First-principles data

formula  case  method  d(W–O_phenolic) [Å]  shortest W=O distance [Å]  longest bond length from W to oxo [Å]  W–O(hydroxo) bond length [Å]
aqueous species WO₃(C₆H₅O)(OH)²⁻  distorted trigonal bipyramidal, singlet, ligand bound by 1 phenolic O; ligand, in any protonation state: phenolate  B3LYP-D4/C-PCM with no outer waters  2.190  1.778  1.784  2.000